Simulation summary

ternary skutterudite Rh2Ge3S3 / G0W0 with spin-orbit coupling / calculated electronic band gap: 1.17 eV
SrYAgSe3 (Cmcm, #63) / HSE06 / calculated electronic band gap: 2.21 eV
Bi4O3(BO3)2 (P2_1/c, #14) / HSE06 / calculated electronic band gap: 3.99 eV [measured: band gap 3.02 eV]
Cs3ScF6 (P4/mnc, #128) / DD-r2SCANH with spin-orbit coupling / calculated electronic band gap: 11.52 eV
Zn7BeIn8Al8O32 (Fmm2, #42) / r2SCANh / calculated electronic band gap: 3.26 eV
TmTaO4 (P2/c) / HSE06 (remark: 4f levels left out) / calculated electronic band gap: 5.72 eV
Mg2HgS3 (Cmc21) / r²SCAN / calculated electronic band gap: 2.42 eV
La3Pt4Zn4 (Immm) / r²SCAN / calculated electronic band gap: 0.00 eV
Ag2ZnSnS4 (I-4, #82) / DD-r2SCANH with spin-orbit coupling / calculated electronic band gap: 1.88 eV
Mg2CdWO6 (R3, #146) / HSE06 / calculated electronic band gap: 4.23 eV
Y15CrO16(O2)8 (Cm) / r²SCAN / calculated electronic band gap: 2.59 eV
SrMgGa4 (P-6m2, #187) / r²SCAN / calculated electronic band gap: 0.00 eV
Na3InS3 (C2/c, #15) / DD-r2SCANH with spin-orbit coupling / calculated electronic band gap: 4.43 eV
CuZn2GaS4 (Cm) / HSE06 / calculated electronic band gap: 1.66 eV
Mn2Fe3W(PO4)6 (R3) / r2SCAN+U / calculated electronic band gap: 1.91 eV
ZnIn4P4S (R3m, #160) / G0W0 with spin-orbit coupling / calculated electronic band gap: 1.42 eV